First-principles data

Within r²SCAN, Ga5Pd3Y2 [No. 36] is found to have a ρ × λ (worst axis) of 50.1 ×10⁻¹⁶ Ω m².

PdNi4La2Sb3 [No. 115] was studied in r²SCAN, where its ρ × λ (worst axis) equals 48.1 ×10⁻¹⁶ Ω m².

MgZrCr [P4/nmm] was studied in r²SCAN, where its ρ × λ (worst axis) equals 237 ×10⁻¹⁶ Ω m².

Within r²SCAN, Al2AuZr2 [No. 127] is found to have a ρ × λ (worst axis) of 74.8 ×10⁻¹⁶ Ω m².